Calculated properties

| crystal | space group | case | functional | ΔHf of the defect at EF = E_VBM + Eg/2 in its most favorable growth limit [eV] | formation energy of interstitial Au at mid-gap, referenced to elemental Au [eV] |
|---|---|---|---|---|---|
| BiTa7O19 | P-6c2 | Au at an interstitial site (Au_i) | the study of a defect (r²SCAN, against HSE06's band edges) | 2.01 | 2.01 |